In₉Ni₂Rb (No. 191) by r²SCAN -> volume 24 Å³/atom
Ga₃Ca₄Ge (No. 25) by r²SCAN -> formation energy -0.6 eV/atom
Sn₂Ir (No. 225) by the RPA on formation and cohesion (on r2SCAN's orbitals) -> cohesive energy by the RPA 4.96 eV per atom
SiO₂ (No. 12) by r²SCAN -> bulk modulus 38 GPa [measured: SiO2 (amorphous, fused silica): bulk modulus 37 GPa (298 K, adiabatic)]